Calculated properties

rev-vdW-DF2 run on reaction Ru(EtCp)(dmpd)* → Ru(dmpd)* + (EtCp)* on Ru(10-15) precovered with 5.9 CO per nm², 1.69 nm² cell, dmpd: 2,4-dimethylpentadienyl (remark: this method missed its lab check on clean surfaces' barriers; no saddle was found on the path; the clean surface's value is doubtful; it binds differently on the clean surface) finished: ΔE_max of the proposed path (covered − clean surface, gas-phase reference) = 0.57 eV
rev-vdW-DF2 run on reaction Ir(cod)(Cp)* → Ir(Cp)* + cod* on Ir(211) precovered with 7.7 CO per nm², 1.82 nm² cell, cod: 1,5-cyclooctadiene (remark: this method missed its lab check on clean surfaces' barriers; the barrier may be too high, as the path starts above the reactants' lowest state; the clean surface was searched harder than the layer; no saddle was found on the path; it binds differently on the clean surface; the clean surface's value is doubtful) finished: ΔE_max of the proposed path (covered − clean surface, gas-phase reference) = 3.40 eV
RPBE//rev-vdW-DF2 run on cleavage of RuF5* into RuF4* and F* on CsCl-structured RuSi(110) with Ru/Si termination and 14.4 preadsorbed Si per nm², slab area 0.97 × 10⁻¹⁴ cm² per cell (remark: no saddle was found on the path; the clean surface's value is doubtful; further bonds break past the saddle) finished: ΔE_max of the proposed path (covered − clean surface, gas-phase reference) = -1.80 eV
RPBE//rev-vdW-DF2 run on the reaction Al(CH3)2Cl* → Al(CH3)2* + Cl* on Al-terminated Al3Ta(110) precovered with 17.9 Ta per nm², 1.4 nm² cell (remark: the clean surface was searched harder than the layer; no saddle was found on the path; the clean surface's value is doubtful) finished: ΔE_max of the proposed path (covered − clean surface, gas-phase reference) = -1.90 eV